DFT results

amorphous In-Ga-Zn oxide (In:Ga:Zn = 4:1:1), In atom (bonded to 4 O and 1 H; to 5 O without the defect; 2.16 Å from the defect) at an O vacancy holding two H (charge +2; as one H on metal and a hydroxyl; the missing O was bonded to 4 In; nearest metals In at 2.1 Å, In at 2.2 Å, In at 2.3 Å, In at 2.7 Å and In at 3.6 Å)
functional: LAK on r2SCAN geometries
remark: such values missed their lab check, which had only other elements; a learned potential made the glass; includes a lasting rearrangement of the glass
indium-115 quadrupolar coupling C_Q: 252 MHz